Simulation summary

Crystal  Space group  Theory  Onset of direct absorption at 1 per μm [eV]  Calculated onset above band gap [eV]  Onset of direct absorption at 10 per μm [eV]  Direct absorption at 589 nm [per μm]  Efficiency of an ideal solar cell 0.5 μm thick by direct absorption [%]
Ba$_2$YV$_3$O$_{11}$  P2$_1$/c  r2SCAN shifted to the HSE06 gap  5.13  0.05  5.25  0.00  0.0
AcB$_3$O$_6$  Ibam  r2SCAN shifted to the HSE06 gap  7.86  1.18  8.51  0.00  0.0
InBr$_2$F  C2/m  r2SCAN+rVV10 shifted to the HSE06 gap  4.14  0.23  4.76  0.00  0.0
Cs$_2$RbPO$_4$  Imm2  r2SCAN shifted to the HSE06 gap  5.65  0.90  6.85  0.00  0.0
C$_8$H$_5$NO$_6$  C2/c  r2SCAN+rVV10 shifted to the HSE06 gap  4.51  0.00  4.60  0.00  0.0
C$_4$H$_4$Mn$_3$O$_{10}$P$_2$  P$\bar{1}$  r2SCAN+U+rVV10 shifted to the HSE06 gap  4.92  0.13  6.64  0.00  0.0
Sr$_2$ZrO$_4$  Pbam  r2SCAN shifted to the HSE06 gap  5.44  0.33  6.07  0.00  0.0
Rb3LaBi2S6  C2/m  r2SCAN+rVV10 shifted to the HSE06 gap  3.33  0.40  3.40  0.00  2.1
CaPbMo$_2$O$_8$  P$\bar{3}$m1  r2SCAN shifted to the HSE06 gap  4.74  0.01  5.12  0.00  0.0
KNiH$_9$C$_2$O$_{10}$  P$\bar{1}$  r2SCAN+U shifted to the HSE06 gap  6.34  0.43  7.64  0.00  0.0
KSn$_3$Cl$_7$  C2/m  r2SCAN+rVV10 shifted to the HSE06 gap  3.49  0.36  3.60  0.00  1.2
C16H22Br2N2  P-1  r2SCAN+rVV10 shifted to the HSE06 gap  3.51  0.07  3.59  0.00  1.2